First-principles data

* dissociation of adsorbed CH3CH2CH3 into adsorbed CH3CH2CH2 and H on the Co/Si-terminated CoSi(100) surface: rev-vdW-DF2 (remark: not checked against measurements) reaction energy for separately adsorbed reactants and products 0.11 eV
* fluorinated silica glass (SiOF) at 7 at.% F (simulated as Si36F8O68), reaction Si-F + HBr → Si-Br + HF of one molecule with one Si-F bond, one bond (1.58 Å) selected as representative, nearest neighbors of the attacked Si: F 1.58 Å, O 1.60 Å, O 1.60 Å, O 1.63 Å, leaving F bonded to 1 Si: r2SCAN on r2SCAN+rVV10 geometries (remark: the same calculation in r2SCAN+rVV10 missed its lab check on reaction energies; the glass is a bond-switching model) energy change on reaction (starting from the free gas and the empty glass, by-product lost to the gas phase, negative if energetically favoured) 0.93 eV